First-principles data

Crystal	Case	Method	Backward pull on the C atom 3.43 fs into the trajectory [eV/Å]	Backward pull on the C atom 6.77 fs into the trajectory [eV/Å]	Backward pull on the C atom 10.79 fs into the trajectory [eV/Å]	Backward pull on the C atom 14.86 fs into the trajectory [eV/Å]	Backward pull on the C atom 20.75 fs into the trajectory [eV/Å]	Backward pull on the C atom 27.84 fs into the trajectory [eV/Å]
monolayer graphene in vacuum	recoil ejection of C from the surface, kick 25° from the outward normal at a random open azimuth to the C atom, which has 3 C-C bonds to the surface and is outermost, 3.91 nm² cell at 0 K, one trajectory after a recoil of 22.07 eV	r2SCAN molecular dynamics	6.63	8.37	6.68	4.74	2.97	1.50